Simulation summary

Within r2SCAN+U+rVV10, FeO(OH) (space group No. 160) is found to have an energy gain ΔE of the lowest spin order identified, collinear or noncollinear, vs. the candidate's own order of 1.5 meV per magnetic atom, an energy lowering due to spin noncollinearity with the structure frozen of 3.3 meV per magnetic atom, an angle between the nearest non-collinear spins of 120 °, an energy lowering from the most stable collinear to a non-collinear spin structure of 1.5 meV per magnetic atom, a noncoplanar stabilization energy relative to the most stable coplanar or collinear spin configuration of 0.0 meV per magnetic atom and an energy gain of the most stable spin configuration, collinear or otherwise, over ferromagnetic alignment of 38 meV per magnetic atom.